Calculated properties

| Compound | Symmetry | Functional | Volume [Å³ per atom] |
|---|---|---|---|
| Hg4CBr4 | I4/mmm | DFT (LDA) | 20 |